PBEsol ΔSCF on r2SCAN+rVV10 geometries run on surface-hydroxylated m-HfO2(001) (7.6 OH_br/nm²), surface Hf atom (bonded to 6 O, and to N of the adsorbate; 1.0 Å below the adsorbate-free surface's top heavy atom) beside reacted Hf(NMe2)4 (turned into C8H25HfN4 (with H from the slab, on Hf and O)), surface coverage 0.95 nm⁻² (remark: its lab check passed, but had no case like this; its calibration, in a metal, may not carry over; other products may be lower; less sure for a transition metal in a compound) finished: binding energy Eb of the hafnium 4f7/2 level with respect to the vacuum level of the surface without adsorbates (calibrated to one measured line) = 21.03 eV
r2SCAN+rVV10 run on Ca-alloyed SrTiO3 perovskite with 4 Ca on the Sr sublattice per 8 formula units, one quasi-random cell, (001) film clamped to the lattice of SrRuO3, space group Pm, pseudocubic axes a ≤ b (remark: not checked against measurements; the perovskite cell's tilts and polarity may come from its cation order; for one orientation of the dopants) finished: average bond angle at anions shared by neighboring octahedra = 161.0 °
LDA run on wurtzite AlN doped with Si (6.25% of cation sites), charge-compensated by cation vacancies (2.08% of cation sites), (0001) film, 0% epitaxial strain, one Al44Si3N48 SQS supercell (remark: not checked against measurements) finished: stiffened longitudinal acoustic velocity along c = 10.85 km/s
RPBE//r2SCAN+rVV10 run on otherwise clean (10-10) surface of β-Si3N4 at an adsorbed HCl coverage of 1.5 nm⁻², surface area of 1.32 nm² per cell (remark: a rebuilt layer, which a real surface needn't reach) finished: vacuum level offset between the modified and unmodified surfaces (modified minus unmodified), referenced to the bulk-like region of the slab = -0.38 eV
harmonic transition-state theory on optB88-vdW//rev-vdW-DF2 run on elementary step SiF* → F* + Si* on the Si-terminated CoSi2(111) slab (remark: the same calculation in rev-vdW-DF2 missed its lab check on barriers; the saddle has no imaginary mode on a rigid slab) finished: log10 of the rate constant of the forward reaction in s⁻¹ at 200 °C = 5.0, log10 of the rate constant of the forward reaction in s⁻¹ at 300 °C = 6.4, log10 of the rate constant of the forward reaction in s⁻¹ at 400 °C = 7.4, log₁₀(k_−1/s⁻¹), reverse step, per site with θ = 1 for each reacting adsorbate, T = 300 °C = 8.5
r2SCAN run on In2O3 in the amorphous phase, In atom (with a share of the trapped electrons; neighbours O at 2.08, 2.13, 2.17 and 2.59 Å; nearest metal In at 2.89 Å; 1.43 Å from the defect) at an O vacancy holding one H (charge -1; as H on metal; the missing O was bonded to 3 In; nearest metals In at 1.4 Å, In at 1.9 Å, In at 2.3 Å, In at 3.1 Å and In at 3.8 Å) (remark: a learned potential made the glass; metals trap two of the electrons, and in HSE06 such forms are almost never as stable as charge +1) finished: additional s electron count in the atom's sphere compared with its defect-free value = 0.10
TASK run on C dangling bond with three Si back bonds near the interface of SiO2 on 4H-SiC{0001} polar faces, 0.9 Å deep in 4H-SiC, interface 2, C-face (000-1) 4H-SiC/SiO2 (remark: one site in one model; shallow levels aren't counted) finished: favored charge state with the Fermi energy at the 4H-SiC VBM = 0.00 e, most stable charge state when EF lies at the CBM of 4H-SiC = -1 e
PBEsol ΔSCF on r2SCAN+rVV10 geometries run on Si0.5Ge0.5(100)-(2×1), with one H on each dimer atom, O atom (in O2; bonded to O, and to Si of the surface; one of 2 alike) of reacted O2 (inserted into a surface Si-Si bond), coverage 0.82 per nm² (remark: one random arrangement of the alloy; other products may be lower; less sure, as electrons probably drifted into a level that the hole pulls down) finished: binding energy Eb of the oxygen 1s level with respect to the vacuum level of the surface without adsorbates (calibrated to one measured line) = 536.31 eV